{"compound": "rhombohedral CaZnAl", "space_group": "No. 166", "method": "r2SCAN", "L* value": 84, "CIE a*": 1, "CIE b*": 7, "colour coordinate C* (CIELAB)": 7}
{"compound": "VMnSi4", "space_group": "C2/m", "method": "r2SCAN", "principal EFG component Vzz at the V site [×10²¹ V/m²]": -4.56, "EFG asymmetry (V)": 0.30, "V quadrupolar coupling constant CQ (absolute value) [MHz]": 5.73, "highest nuclear quadrupole resonance frequency of vanadium [MHz]": 1.22, "principal EFG component Vzz at the Mn site [×10²¹ V/m²]": -1.62, "EFG asymmetry (Mn)": 0.67}
{"compound": "hexagonal HfZnGa", "space_group": "No. 194", "method": "r2SCAN", "Hf 5d orbital occupancy per atom": 3.4, "band center ε_5d − EF of occupied Hf states [eV]": -2.47, "Zn 3d orbital occupancy per atom": 9.9, "band center ε_3d − EF of occupied Zn states [eV]": -7.88, "Ga 4s orbital occupancy per atom": 1.2, "band center ε_4s − EF of occupied Ga states [eV]": -7.51}
{"compound": "hexagonal La2YMg6", "space_group": "No. 191", "method": "r2SCAN", "rigidity modulus [GPa]": 24.3, "elastic modulus [GPa]": 59.6, "lateral contraction ratio ν": 0.23, "ρ_calc [g/cm3]": 3.41, "B [GPa]": 35.7, "universal anisotropy": 0.47}
{"compound": "monoclinic Na2Pb3PaSe6", "space_group": "No. 12", "method": "r2SCAN+rVV10", "electron band mass [m₀]": 2.50}
{"compound": "orthorhombic Ca3AgSn2", "space_group": "No. 62", "method": "r2SCAN", "heat of formation [eV atom⁻¹]": -0.63}
{"compound": "tetragonal HfCuSi2", "space_group": "No. 129", "method": "r2SCAN", "stiffness coefficient c11 [GPa]": 249, "stiffness coefficient c12 [GPa]": 106, "stiffness coefficient c13 [GPa]": 97.2, "stiffness coefficient c33 [GPa]": 197, "stiffness coefficient c44 [GPa]": 120, "stiffness coefficient c66 [GPa]": 120}
{"compound": "orthorhombic RhSbS", "space_group": "No. 31", "method": "r2SCAN", "calculated min. direct gap (incl. SOC) [eV]": 0.95}
{"compound": "hexagonal BaPtAu3", "space_group": "No. 194", "method": "r2SCAN", "Ba 5p orbital occupancy per atom": 6.0, "band center ε_5p − EF of occupied Ba states [eV]": -13.66, "Pt 5d orbital occupancy per atom": 9.2, "band center ε_5d − EF of occupied Pt states [eV]": -2.65, "Au 5d orbital occupancy per atom": 9.8, "band center ε_5d − EF of occupied Au states [eV]": -4.34}
{"compound": "hexagonal La6MnSb2", "space_group": "No. 189", "method": "r2SCAN+rVV10", "total magnetic moment per atom [Bohr magnetons per atom]": 0.14}
{"compound": "orthorhombic LaZrS3", "space_group": "No. 63", "method": "HSE06", "calculated Eg [eV]": 0.00}
{"compound": "Ba2NbWN5", "space_group": "Cmc21", "method": "r2SCAN", "mean Bader basin volume V_Bader of Ba [Å3]": 23.3, "mean Bader basin volume V_Bader of Nb [Å3]": 11.4, "mean Bader basin volume V_Bader of W [Å3]": 12.1, "mean Bader basin volume V_Bader of N [Å3]": 16.3}
{"compound": "tetragonal BaSr2InO", "space_group": "No. 123", "method": "r2SCAN+rVV10", "first-neighbor distance r(Sr–O) [angstrom]": 2.59, "first-neighbor distance r(Ba–O) [angstrom]": 2.75, "first-neighbor distance r(Ba–In) [angstrom]": 3.66}
{"compound": "orthorhombic PrAuAl", "space_group": "No. 62", "method": "r2SCAN", "stiffness coefficient c11 [GPa]": 144, "stiffness coefficient c12 [GPa]": 47.2, "stiffness coefficient c13 [GPa]": 66.0, "stiffness coefficient c22 [GPa]": 145, "stiffness coefficient c23 [GPa]": 73.8, "stiffness coefficient c33 [GPa]": 101}
{"compound": "cubic Ag3ZnIn8", "space_group": "No. 221", "method": "r2SCAN", "rigidity modulus [GPa]": 16.7, "elastic modulus [GPa]": 45.3, "lateral contraction ratio ν": 0.36, "ρ_calc [g/cm3]": 7.55, "B [GPa]": 52.9, "universal anisotropy": 0.54}
{"compound": "monoclinic Ag2GeF8", "space_group": "No. 12", "method": "r2SCAN+rVV10", "electron band mass [m₀]": 4.50}
{"compound": "orthorhombic HfNbAs", "space_group": "No. 62", "method": "r2SCAN", "heat of formation [eV atom⁻¹]": -0.89}
{"compound": "Mg2Zr2Ir3", "space_group": "R-3m", "method": "r2SCAN", "density of states at the Fermi level with spin-orbit coupling [per eV per atom]": 0.53, "SOC-corrected cohesive energy [eV atom⁻¹]": 5.53}
{"compound": "triclinic AlSeCl7", "space_group": "No. 1", "method": "r2SCAN+rVV10", "bulk modulus B0 [GPa]": 13}
{"compound": "trigonal Cs2SeO3", "space_group": "No. 164", "method": "r2SCAN", "electron density-of-states effective mass [m₀]": 6.5, "300 K effective density of conduction-band states NC [per cm³]": 4.2e+20, "energy difference between the first and second conduction bands [eV]": 0.11, "hole mass [m₀]": 3.9, "density-of-states mass md* for holes [m₀]": 6.7, "valence-band effective DOS at 300 K [per cm³]": 4.4e+20}
{"compound": "Ti2Nb6Sn", "space_group": "C2/m", "system": "119Sn Mössbauer spectrum", "method": "r2SCAN", "δ(Sn) relative to CaSnO3 or SnO2 [mm/s]": 1.47, "electric quadrupole splitting at the tin nucleus [mm/s]": -0.24, "principal EFG component Vzz at the Sn site [×10²¹ V/m²]": 2.71, "EFG asymmetry (Sn)": 0.54}
{"compound": "monoclinic Y6BiSb3Te2", "space_group": "No. 12", "method": "r2SCAN+rVV10", "first-neighbor distance r(Y–Sb) [angstrom]": 3.04, "first-neighbor distance r(Y–Bi) [angstrom]": 3.12, "first-neighbor distance r(Y–Te) [angstrom]": 3.13}
{"compound": "cubic GdYAgIn", "space_group": "No. 216", "method": "HSE06", "calculated Eg [eV]": 0.00}
{"compound": "orthorhombic AgScTe2O8", "space_group": "No. 65", "method": "r2SCAN", "L* value": 45, "CIE a*": 4, "CIE b*": 1, "colour coordinate C* (CIELAB)": 4}